Computed values

| formula | space group | system | method | remark | result |
|---|---|---|---|---|---|
| NiSi2 (nickel disilicide) | Fm-3m, cubic | vacancy-mediated migration of Os, on Ni's site, paired with a vacancy of Ni | RPBE on r2SCAN geometries | not checked against measurements | binding energy of the solute–vacancy pair (positive values mean binding) 0.03 eV |
| clean alpha-Al2O3 (0001) | - | reaction WF5* → WF4* + F* (further dissociation; following WF6 → WF5* + F*; the grafted W is bonded to three O of the surface), 1.37 nm² cell | ωB97M-V//r2SCAN+rVV10 | not checked against measurements; a lower path may exist; the starting surface has a lower form | barrier height 0.08 eV; activation energy for the back reaction 0.49 eV; overall barrier height, largest energy difference between any state and a later, higher one 0.08 eV |
| loss of one Br atom from adsorbed SiBr3I to the surface, forming SiBr2I* and Br*, on Si-terminated Mo5Si3(110) | - | - | rev-vdW-DF2 | this method missed its lab check; DFT didn't follow the whole path | E_a from the adsorbed reactant 0.10 eV; apparent activation energy relative to the gas-phase reactant -0.69 eV |
| amorphous InGaZnO_x (In/Ga/Zn molar ratio 3/1/1) | - | In atom (bonded to 5 O at 2.14 to 2.20 Å), defect-free, quenched sample 5 | r2SCAN with semicore states | such values missed their lab check, which had only other elements; a learned potential made the glass | ¹¹⁵In quadrupole coupling C_Q (eQV_zz/h) 237 MHz |
| amorphous InGaZnO_x (In/Ga/Zn molar ratio 1/3/2) | - | O vacancy with one H 2.4 Å away (charge 0; as H on metal; the missing O was bonded to 2 In, 1 Ga and 1 Zn; the metals nearest to the vacant site are In at 2.0 Å, In at 2.1 Å, Ga at 2.2 Å, Zn at 2.5 Å and Zn at 3.6 Å) | DFT-r2SCAN | not checked against measurements; a learned potential made the glass; this form is never the stable one in HSE06 | rms EPR linewidth ΔB_rms (whole pattern, In, Ga and H hyperfine structure) 473.5 mT; standard deviation σ of the entire In, Ga and H hyperfine pattern in ESR after removing the nucleus with the largest contribution 77.4 mT; fractional spin participation ratio in a supercell of approximately 170 atoms 0.039 |
| reaction Ru(tmm)(CO)3* → Ru(CH2C(CH)CH2)(CO)3* + H* on Al/Ru-terminated RuAl(110) | - | tmm: trimethylenemethane | r2SCAN+rVV10//rev-vdW-DF2 | the same calculation in rev-vdW-DF2 missed its lab check; the slab's lower magnetic state isn't used | apparent activation energy relative to the gas-phase reactant -3.28 eV |
| diamond cubic elemental silicon | Fd-3m, cubic | Au-Ga pair (Au_{Si}–Ga_{Si}), net spin 1 μB at charge -1 and 0 μB at charge -2 | DFT-HSE06 | such values missed their lab check | Franck–Condon relaxation energy in charge state -1 after a vertical transition from charge state -2 0.14 eV; dimensionless Huang–Rhys coupling constant S for the defect relaxing in charge state -1 from its charge -2 geometry 9.4; ħΩ (charge -1, -1/-2 configuration coordinate) 15 meV; Franck–Condon relaxation energy in charge state -2 after a vertical transition from charge state -1 0.13 eV; dimensionless Huang–Rhys coupling constant S for the defect relaxing in charge state -2 from its charge -1 geometry 9.1; ħΩ (charge -2, -1/-2 configuration coordinate) 15 meV |
| α-cristobalite SiO2(101) surface with 4.9 single silanol groups per nm² | - | band of the O-H stretch of hydrogen-bonded OH bonded to Si (the higher in wavenumber of 2 such; one mode per cell) at the reacting site before the step Ge-O-H* + HfCl4 → Ge-O-HfCl3* + HCl (earlier: GeCl4 binds at O-H and loses Cl as HCl, then H2O replaces the grafted group's Cl with OH, releasing HCl (three times)), 1.6 nm² cell | r2SCAN+rVV10 | - | avg. bond length (stretching bonds) 0.971 Å; bond-parallel Cartesian force constant k_∥ between the two bonded atoms 45.0 eV/Å²; H-bond length d(H···O) 1.96 Å |